CsPbIClBr [Pmmm]
functional: PBE+D3
energy relative to the composition-weighted average of CsPbCl₂Br and CsPbI₂Br in their P4/mmm forms: 11.20 meV atom⁻¹

Br₂ClCs₂I₃Pb₂ [Fmmm]
functional: PBE+D3
remark: doubtful: the cell and its end members may not have kept one structure
energy relative to the composition-weighted average of CsPbCl₂Br and CsPbI₂Br in their P4/mmm forms: 8.376 meV atom⁻¹